Rb2RhO4 (C2/m) was studied in DFT-HSE06, where its computed band gap E_g equals 1.62 eV.
CaNb(PO4)2 (C2/m) was studied in r2SCAN shifted to the HSE06 gap, where its computed absorption edge offset above E_g equals 0.12 eV, its threshold energy for direct absorption of 10 per micrometer equals 3.53 eV, its coefficient of direct absorption for 589 nm light equals 0.00 per μm and its η_max of an ideal 0.5 μm thick solar cell (direct transitions only) equals 5.3 %.
Within DFT-r2SCAN, Pr2Ni5B4 (C2/m) is found to have an E_f of -0.47 eV per atom.
SrCa2Ag2 (P4/mbm) was studied in DFT-r2SCAN, where its elastic constant C11 equals 44.2 GPa, its elastic constant C12 equals 22.7 GPa, its elastic constant C13 equals 25.3 GPa, its elastic constant C33 equals 36.6 GPa, its elastic constant C44 equals 15.4 GPa and its elastic constant C66 equals 9.1 GPa.
Within DFT-r2SCAN, Ca2IrPd3Ge4 (P-4m2) is found to have an EFG tensor eigenvalue V_zz for Ca of 0.70 ×10²¹ V/m², a calcium electric field gradient (EFG) asymmetry parameter of 0.40, an abs(C_Q) for Ca of 0.692 MHz and a highest-frequency Ca NQR line of 0.146 MHz.
GdI2 (P63/mmc) was studied in r2SCAN+rVV10, where its average gadolinium spin moment with its induced spin polarisation included equals 8 μ_B.
Within DFT-r2SCAN, YOs3O9 (P21/m) is found to have an electron effective mass for density of states calculations of 2.1 m_e, a N_c at 300 K of 7.8e+19 cm^-3, a CB1–CB2 separation within the CBM spin channel of 0.00 eV, a hole mass of 3.5 m_e, a m*_DOS,h of 8.2 m_e and a valence band effective density of states N_v at 300 K of 5.9e+20 cm^-3.
Within DFT-r2SCAN, Mn3NiP2 (Pmc21) is found to have an electronic density of states at the Fermi level N(E_F) of 0.16 per eV per atom.
Zr9Mo4Pd (P63/mmc) was studied in DFT-r2SCAN, where its abs. cross section per particle volume (small sphere in water, 400–700 nm) equals 12 μm²/μm³ and its abs. cross section per particle volume (small sphere in water, 700–1350 nm) equals 3.6 μm²/μm³.
Within DFT-HSE06, ReTcO6 (Fm-3m) is found to have a computed band gap with SOC of 0.00 eV.
Within r2SCAN+rVV10, CsNaSnBr6 (P312) is found to have an electron effective mass of 1.40 m_e.
C2H6MnO6P2 (P-1) was studied in DFT-HSE06, where its computed band gap E_g equals 5.64 eV.